Simulation summary

Compound  Space group  Case  Theory  CTE anisotropy Δα (max − min over a, b and c) between 300 K and 1600 K, from MD using a universal MLIP [ppm/°C]
cubic TaNi12Si3  Im-3m, no. 229  temperature: 1600  PET-MAD  0.0
NaTlCu12Al16Th2O48  Fm-3  temperature: 1600  PET-MAD  0.0
Na2Zr7N10  C2/m  temperature: 1600  PET-MAD  2.9
hexagonal SrZnSi  P6_3/mmc, no. 194  temperature: 1600  PET-MAD  5.5